First-principles data

aluminum monosulfide (AlS) (#194), orbitals: Al S / r2SCAN+D3 / Al p contribution to the monolayer conduction band minimum: 48 % / S s contribution to the monolayer conduction band minimum: 10 % / S p contribution to the monolayer conduction band minimum: 23 %